DFT results

Cs₂SmF₅ in #62 / hybrid DFT (HSE06) (remark: relaxed again to an a axis 6% longer than its try's) / dS/dΩ of the strongest Raman line with ω > 50 cm⁻¹ (HSE06) 7.6 10⁻⁹ per cm and steradian / total Raman dS/dΩ (HSE06, non-LO modes with ω > 50 cm⁻¹) 40.9 10⁻⁹ per cm and steradian / area of the dominant Raman line normalised to that of the whole spectrum, from the HSE06 hybrid functional 18 % / frequency of the highest optical mode at Γ calculated with the HSE06 hybrid functional, neglecting LO–TO splitting 488 cm-1
SrSeO3 in Pnma / HSE06+D3 / dS/dΩ of the strongest Raman line with ω > 50 cm⁻¹ (HSE06) 206.1 10⁻⁹ per cm and steradian / total Raman dS/dΩ (HSE06, non-LO modes with ω > 50 cm⁻¹) 593.0 10⁻⁹ per cm and steradian / area of the dominant Raman line normalised to that of the whole spectrum, from the HSE06 hybrid functional 35 % / frequency of the highest optical mode at Γ calculated with the HSE06 hybrid functional, neglecting LO–TO splitting 859 cm-1